First-principles data

1. rhombohedral O₄SrU, temperature: 600: PBEsol lattice thermal conductivity in its best direction at 600 K by the Boltzmann equation in PBEsol 4.37 W/(m K), lattice thermal conductivity in its worst direction at 600 K by the Boltzmann equation in PBEsol 4.07 W/(m K), ratio of the best direction's lattice thermal conductivity to the worst's at 600 K by the Boltzmann equation in PBEsol 1.07, mean lattice thermal conductivity with one isotope of each element at 600 K by the Boltzmann equation in PBEsol 4.27 W/(m K), mean width of the phonons, as a share of their frequency, at 600 K by the Boltzmann equation in PBEsol 4.2 %, free path beyond which half of the heat is carried at 600 K by the Boltzmann equation in PBEsol 9.2 nm